DFT (r2SCAN) run on Sc8MgAg2 in C2/m finished: product of resistivity and electron mean free path along the least favourable axis = 32.3 ×10⁻¹⁶ Ω m², current spin polarization = -8 %
DFT (r2SCAN) run on monoclinic silver dimolybdate finished: VB1–VB2 splitting = 0.00 eV
DFT (r2SCAN) run on K2MgH2F2 in I4/mmm finished: effective mass of electrons = 0.55 m_e
DFT (r2SCAN) run on PdPtZn in Cm finished: minimum platinum–zinc bond distance d_min = 2.58 Å, minimum palladium–zinc bond distance d_min = 2.60 Å
r2SCAN+U run on PuOF2 in C2/c finished: electric field gradient V_zz at O = -0.69 ×10²¹ V/m², electric field gradient asymmetry η at the oxygen nucleus = 0.09, unsigned quadrupole coupling constant (QCC) of O = 0.430 MHz, highest O NQR frequency = 0.129 MHz, electric field gradient V_zz at F = 4.40 ×10²¹ V/m², electric field gradient asymmetry η at the fluorine nucleus = 0.51
r2SCAN+rVV10 run on C6H18MgN4O12S2 in P-1 finished: calculated lowest direct bandgap = 5.21 eV
r2SCAN+U run on Na2USnCl8 in P2/m finished: minimum uranium–chlorine bond distance d_min = 2.64 Å, minimum tin–chlorine bond distance d_min = 2.71 Å, minimum sodium–chlorine bond distance d_min = 2.72 Å
DFT (r2SCAN) run on Ba4Ag2N in I4/mmm finished: atomic volume = 36.6 Å³ per atom
r2SCAN+rVV10 run on Tl2HfI5Br in I4mm finished: calculated lowest direct bandgap = 2.09 eV, calculated SOC-corrected band gap = 1.86 eV
hybrid DFT (HSE06) run on FrBiSe2 in R-3m finished: calculated energy gap = 1.56 eV
DFT (r2SCAN) run on Ba2SrYO4 in P2/m finished: 400–700 nm absorption cross section per volume of a sphere in water in the small-particle limit = 7.5 μm²/μm³, 700–1350 nm absorption cross section per volume of a sphere in water in the small-particle limit = 37 μm²/μm³
DFT (r2SCAN) run on Mg2In3VS8 in R-3m finished: electron density-of-states effective mass = 7.0 m_e, effective DOS N_c (T = 300 K) = 4.6e+20 cm⁻³, energy separation to the next conduction band of the same spin = 0.81 eV, hole mass = 3.3 m_e, valence-band density-of-states effective mass = 3.8 m_e, N_v at 300 K = 1.9e+20 cm⁻³
DFT (r2SCAN) run on V5Rh4Pd in P4/mmm finished: net magnetization = 0.00 μB/atom
DFT (r2SCAN) run on Fe6GaSi in P4/mmm finished: average Bader volume per Fe atom = 11.3 Å^3, average Bader volume per Ga atom = 12.8 Å^3, average Bader volume per Si atom = 13.2 Å^3
hybrid DFT (HSE06) run on CsGaBP2O8(OH) in P21/c finished: calculated lowest direct bandgap = 6.91 eV, calculated SOC-corrected band gap = 6.89 eV
DFT (r2SCAN) run on BaSrNi4Ge2 in P-6m2 finished: enthalpy of formation = -0.39 eV per atom